Q: What does r²SCAN with HSE06 band edges give for the Ba<sub>Cu</sub> defect in cuprite (dicopper oxide) (remark: a further charge may be stable; this method missed its lab check)?
A: The highest stable charge is 1 e and the lowest stable charge is 0.00 e.

Task: estimate the r²SCAN+rVV10 with HSE06 band edges result for the Al<sub>i</sub> defect in hexagonal boron nitride (remark: a lower state may be missing; a further charge may be stable).
Answer: highest stable charge 3 e and lowest stable charge -1 e

Q: What does DD-RSH-CAM give for the Ag<sub>i</sub> defect in hexagonal lanthanum(III) oxide (remark: a further charge may be stable; a lower state may be missing; this method missed its lab check)?
A: The highest stable charge is 3 e and the lowest stable charge is -1 e.

Q: What does DD-RSH-CAM give for the Na<sub>Al</sub> defect in zinc-blende aluminium arsenide?
A: The highest stable charge is 1 e and the lowest stable charge is -2 e.

Q: What does hybrid DFT (HSE06) give for S on O's site in α-TeO2 [P41212] (remark: a further charge may be stable)?
A: The highest stable charge is 4 e and the lowest stable charge is -2 e.

Q: What does DD-RSH-CAM give for the N<sub>i</sub> defect in diamond-cubic germanium [Fd-3m] (remark: a further charge may be stable; a lower state may be missing; this method missed its lab check)?
A: The highest stable charge is 0.00 e and the lowest stable charge is -1 e.

Q: What does DD-RSH-CAM give for Si on Ga's site in ZnInGaO4 [R3m] (remark: a further charge may be stable; this method missed its lab check)?
A: The highest stable charge is 1 e and the lowest stable charge is 0.00 e.

Q: What does DD-RSH-CAM give for the Ba<sub>Al</sub> defect in wurtzite aluminium nitride [P6<sub>3</sub>mc] (remark: a further charge may be stable; this method missed its lab check)?
A: The highest stable charge is 2 e and the lowest stable charge is -1 e.

Task: estimate the r²SCAN with HSE06 band edges result for the Ba<sub>Si</sub> defect in beta-trisilicon tetranitride [P6<sub>3</sub>/m] (remark: a further charge may be stable).
Answer: highest stable charge 0.00 e and lowest stable charge -2 e

Q: What does r²SCAN with HSE06 band edges give for the F<sub>O</sub> defect in ferroelectric lithium metatantalate [R3c] (remark: a further charge may be stable; this method missed its lab check)?
A: The highest stable charge is 1 e and the lowest stable charge is 0.00 e.

Task: estimate the hybrid DFT (HSE06) result for the In<sub>B</sub> defect in Al<sub>7</sub>BN<sub>8</sub> [Cm] (ordered alloy).
Answer: highest stable charge 0.00 e

Q: What does dielectric-dependent range-separated hybrid r²SCAN give for free-standing 1T-SnS<sub>2</sub> monolayer with Si at the S site (remark: a further charge may be stable)?
A: The highest stable charge is 2 e and the lowest stable charge is -2 e.